Crystal; Space group; System; Theory; Result; experiment
Cr2SbAsO6; R3; transition: Curie; PBE force theorem; "Curie-Weiss temperature by the force theorem -589 K; magnon bandwidth by the force theorem 102 meV"; -
NaBaFe2O6; P4/mmm; transition: Curie; PBE force theorem; Curie-Weiss temperature by the force theorem 316 K; -
Y₂Co₁₅Zn₂; R3̄m, no. 166; transition: Curie; PBE force theorem; "Curie-Weiss temperature by the force theorem 1252 K; magnon bandwidth by the force theorem 632 meV; spin-wave stiffness by the force theorem 599 meV Å²"; -
cobalt (Co); P6₃/mmc, no. 194; transition: Curie; PBE force theorem; "Curie-Weiss temperature by the force theorem 1581 K; magnon bandwidth by the force theorem 667 meV; spin-wave stiffness by the force theorem 621 meV Å²"; "Co (fcc, Fm-3m): Curie-Weiss temperature = 1400 K (from high-temperature Curie-Weiss fit); Co (hcp, P63/mmc): spin-wave stiffness = 500 meV Å² (298 K)"
Sr₂VReO₆; Fm3̄m, no. 225; transition: Néel; PBE force theorem; Curie-Weiss temperature by the force theorem 173 K; -
Mn6Ir2N; P4/mmm; transition: Curie; PBE force theorem; Curie-Weiss temperature by the force theorem -1609 K; -
Co2TiSi; Fm-3m; transition: Curie; PBE force theorem; "Curie-Weiss temperature by the force theorem 571 K; magnon bandwidth by the force theorem 658 meV; spin-wave stiffness by the force theorem 393 meV Å²"; -
TiFeSb; F-43m; transition: Curie; PBE force theorem; "Curie-Weiss temperature by the force theorem 424 K; magnon bandwidth by the force theorem 231 meV; spin-wave stiffness by the force theorem 732 meV Å²"; -
Cr₃OsO₈; Pmmm, no. 47; transition: Curie; PBE force theorem; Curie-Weiss temperature by the force theorem 413 K; -
ZrFeH₃; Cmcm, no. 63; transition: Néel; PBE force theorem; Curie-Weiss temperature by the force theorem -176 K; -
wurtzite manganese(II) oxide; -; transition: Néel; PBE force theorem; Curie-Weiss temperature by the force theorem -1723 K; MnO (fcc, Fm-3m): Curie-Weiss temperature = -610 K
Cu₃MnO₅; P2/m, no. 10; transition: Curie; PBE force theorem; Curie-Weiss temperature by the force theorem -435 K; -